According to PBEsol+D3(BJ), Ga4Te2SeS (P3m1) (remark: doubtful: it includes the strain energy of another functional's geometry) has a formation enthalpy of -0.42 eV per atom.